DFT results

Q: What does r²SCAN give for an O atom (bonded to 4 In; 3.14 Å from the defect) at an O vacancy with one H 2.3 Å away (charge -1; as H on metal; the missing O was bonded to 1 In and 2 Zn; the metals nearest to the vacant site are Zn at 1.5 Å, Zn at 1.6 Å, In at 1.8 Å, In at 3.0 Å and In at 3.7 Å) in amorphous In-Zn oxide (In:Zn = 5:1) (remark: such values missed their lab check; a learned potential made the glass; it may ionize in a larger cell; metals trap two of the electrons, and in HSE06 such forms are almost never as stable as charge +1)?
A: The ¹⁷O quadrupolar coupling constant C_Q is 2.01 MHz and the quadrupolar asymmetry parameter ηQ is 0.66.

Task: estimate the r2SCAN ΔSCF result for a Ga atom (with a share of the trapped electrons; neighbours O at 1.87, 1.91 and 2.01 Å; nearest metal Ga at 2.43 Å; 1.79 Å from the defect) at an O vacancy (charge 0; the missing O was bonded to 2 Ga and 2 Zn; nearest metals Ga at 1.6 Å, Ga at 1.8 Å, Zn at 2.5 Å, Zn at 2.6 Å and Zn at 2.8 Å) in amorphous oxide of Ga and Zn in the atomic ratio 2:1 (remark: not checked against measurements; a learned potential made the glass).
Answer: ΔBE(Ga 2p) relative to the Ga mean in the defect-free film -0.18 eV

Q: What does RPBE on r2SCAN geometries give for dissolved Ti in RhAl (Pm-3m) (rich limits set by the pure elements or spontaneous vacancies, ignoring other compounds) (remark: the same calculation in r2SCAN missed its lab check)?
A: The Rh-rich equilibrium activation enthalpy of diffusion via V_Al, with its most stable site as the zero of energy is 2.47 eV and the Al-rich equilibrium activation enthalpy of diffusion via V_Al, with its most stable site as the zero of energy is 4.05 eV.

Task: estimate the r²SCAN result for an O atom (bonded to 1 In and 2 Ga; 3.24 Å from the defect) at interstitial H (charge +1; as a hydroxyl; nearest metals Ga at 2.3 Å, Ga at 2.5 Å, In at 2.8 Å, Ga at 2.8 Å and In at 3.3 Å) in amorphous oxide of In and Ga in the atomic ratio 1:5 (remark: not checked against measurements; a learned potential made the glass; includes a lasting rearrangement of the glass; without the cell's charged background, about 0.2 eV higher per unit of positive charge; with the core hole its sign may differ).
Answer: ΔEB(O 1s, initial state) with respect to the pristine-film O average 0.28 eV and O 1s BE shift (initial state only, same atom, defective minus pristine) -0.07 eV

Q: What does rev-vdW-DF2 give for *CH₃N(CH₃)CH₂CH₂NCH₃ → *CH₃N(CH₃)CH₂CHNCH₃ + *H on NiAl(100) (Al-terminated) (remark: this method missed its lab check)?
A: The forward barrier Ea,fwd, referenced to the adsorbed reactant is 0.88 eV.

Task: estimate the HSE06-D3(BJ)//r2SCAN+rVV10 result for the reaction Sn-O-H* + Ti(OMe)4 → Sn-O-Ti(OMe)3* + MeOH (next cycle's ligand exchange; following O-H* + SnCl4 → O-SnCl3* + HCl and then O-SnCl3* + H2O → O-SnCl2(OH)* + HCl and then O-SnCl2(OH)* + H2O → O-SnCl(OH)2* + HCl and then O-SnCl(OH)2* + H2O → O-Sn(OH)3* + HCl; the grafted Sn is bonded to one O and one OH of the surface) on (101) surface of α-cristobalite SiO₂ with 4.9 Q³ silanols per nm² (lateral cell size 1.63 nm²) (remark: other bonds change too; the starting surface has a lower form).
Answer: calculated thin-slab band gap including surface states at the transition state 5.70 eV, calculated thin-slab band gap including surface states after the reaction and removal of any gaseous product 5.18 eV, position of the slab's highest filled level on the vacuum scale following the reaction and release of any volatile product -7.85 eV and slab LUMO energy relative to vacuum after the reaction step (any gaseous product removed) -2.67 eV

Q: What does RPBE ΔSCF on r2SCAN+rVV10 geometries give for a surface Ru atom (bonded to O and 9 Ru, and to Br of the adsorbate; 1.1 Å below the adsorbate-free surface's top heavy atom; one of 3 alike) beside reacted TiBr4 (split into Br3Ti (on O and Ru) and Br (on Ru)) on Ru(0001)-(2×2) with 0.25 ML of O in hcp sites (coverage = 0.99/nm2) (remark: its lab check passed, but had no case like this; other products may be lower)?
A: The Ru 3d5/2 core-level binding energy relative to EF (calibrated against one experimental peak) is 280.18 eV and the EB(Ru 3d5/2) − EB(substrate Ru 3d5/2) is 0.18 eV.

Q: What does r²SCAN give for an O atom (bonded to 3 In and 1 Zn; 2.71 Å from the defect) at an O vacancy (charge 0; the missing O was bonded to 4 In; nearest metals In at 1.9 Å, In at 2.3 Å, In at 2.6 Å, In at 2.6 Å and In at 2.8 Å) in amorphous oxide with a metal composition of In:Ga:Zn = 3:1:1 (remark: not checked against measurements; a learned potential made the glass; it may ionize in a larger cell; with the core hole its sign may differ)?
A: The ΔEB(O 1s, initial state) with respect to the pristine-film O average is 0.38 eV and the O 1s BE shift (initial state only, same atom, defective minus pristine) is 0.10 eV.

Q: What does r2SCAN+rVV10 give for the etch step *YF2 + HF(g) → *YF2-F + H (on 1 O) (HF splitting its H-F bond) on bixbyite-structure Y₂O₃(111) after fluorination, 9.3 F·nm⁻² (initial-state d(Y–O) = 2.20, 2.22, 2.28, 2.33 Å, d(Y–F) = 2.29, 2.38 Å, 1.94 nm² surface cell) (remark: one edge is a state of the slab's back; the surface has many forms, and lower ones may exist)?
A: The vacuum-aligned HOMO level of the starting slab is -5.62 eV and the lowest unoccupied level of the slab relative to the vacuum level before reaction is -2.05 eV.

Q: What does r²SCAN give for Ti_Hf in hafnium zirconate (HfZrO₄) (#7) (μ_tot(q = 0) = 0 μB, μ_tot(q = -1) = 1 μB) (remark: such energies were too low in their lab check)?
A: The vertical emission energy for recombination of a conduction band electron with the defect in charge state 0 is 0.29 eV and the vertical optical transition energy for electron ionization at q = -1 is 2.12 eV.

Task: estimate the r2SCAN+rVV10 result for the reaction As-Se + H2 → As-H + H-Se of one molecule with one As-Se bond in amorphous-phase As₂Se₃ (single typical site: bond length 2.45 Å, As under attack with 3 Se neighbors, departing Se with 2 As neighbors and a bond angle of 85°) (remark: not checked against measurements; a learned potential made the glass).
Answer: encounter complex energy relative to the infinitely separated molecule and glass 0.51 eV

Q: What does transition-state theory on PBEsol give for a single adatom of Rh at a step of type A (square microfacet) on Pt(111) (remark: the same calculation in r2SCAN+rVV10 missed its lab check on barriers; functionals disagree on its spin; the prefactor is assumed, and may be tenfold off)?
A: The per-path rate constant for interlayer exchange down the step at 25 °C is 6.2e+08 s⁻¹, the per-path rate constant for interlayer exchange down the step at 100 °C is 3.3e+09 s⁻¹, the per-path rate constant for interlayer exchange down the step at 250 °C is 2.2e+10 s⁻¹ and the per-path rate constant for interlayer exchange down the step at 400 °C is 6.3e+10 s⁻¹.